transition-state theory on HSE06-D3(BJ)//r²SCAN+rVV10 gives the reaction SiCl2(g) + CH3* → CH2(SiHCl2)* (insertion in a surface bond) at a surface Si atom at a step's edge on otherwise H-passivated 4H-SiC(000-1) surface with bilayer-high steps (neighbouring Si atom carrying H, lateral cell area 2.62 nm²) (remark: not checked against measurements) a lg(r/s⁻¹) per free surface site, gas → TS, 1 Torr, 1100 °C of -3.4, a lg(r/s⁻¹) per free surface site, gas → TS, 1 Torr, 1350 °C of -2.5, a lg(r/s⁻¹) per free surface site, gas → TS, 1 Torr, 1600 °C of -1.9, a log10 of the surface reaction rate constant in s⁻¹, starting from the adsorbed state, at 1100 °C of 4.5, a log10 of the surface reaction rate constant in s⁻¹, starting from the adsorbed state, at 1350 °C of 5.8 and a log10 of the surface reaction rate constant in s⁻¹, starting from the adsorbed state, at 1600 °C of 6.7.
B2GP-PLYP-D3(BJ)//ωB97X-D3(BJ) gives the gas-phase dissociative ionization e⁻ + MeOCH2CH2OMe → CH2OMe⁺ + CH2OMe + 2 e⁻ (parent molecule: 1,2-dimethoxyethane) (remark: this method's mean absolute error is over its lab check's limit) a thermochemical onset at 0 K of 10.33 eV.
transition-state theory on optB88-vdW//r²SCAN+rVV10 (no better than guessing on published processes) predicts that the initial uptake of bis(cyclopentadienyl)cobalt after the inhibitor acetylacetone (enol) (100 Pa; a full layer wherever it stays) on bare Cu(111) vs. a-SiO<sub>2</sub> (4.1 OH/nm²) (partial pressure of the precursor: 10 Pa) (remark: r2SCAN+rVV10 missed its lab check on sticking probabilities; first steps on ideal surfaces, not a film's selectivity; one patch of a glass that a learned potential made; the slab has a lower form; this approach missed its lab check on selectivity; uptake on Cu(111) is rough) has a log10 of the relative uptake rate on Cu(111) versus SiO<sub>2</sub> at 150 °C of 2.2, a log10 of the relative uptake rate on Cu(111) versus SiO<sub>2</sub> at 250 °C of 0.6 and a log10 of the relative uptake rate on Cu(111) versus SiO<sub>2</sub> at 350 °C of -0.5.
r²SCAN predicts that an In atom (bonded to 5 O; 3.71 Å from the defect) at an O vacancy (charge 0; the missing O was bonded to 2 In and 1 Ga; nearest metals In at 1.7 Å, In at 1.8 Å, Ga at 2.4 Å, In at 3.0 Å and Ga at 3.4 Å) in amorphous In-Ga-Zn oxide (In:Ga:Zn = 3:2:1) (remark: not checked against measurements; a learned potential made the glass; with the core hole its sign may differ) has an initial-state In 1s core-level binding energy shift relative to the In average in the defect-free film of 0.31 eV and an initial-state ΔBE(In 1s) vs. the same atom without the defect of 0.14 eV.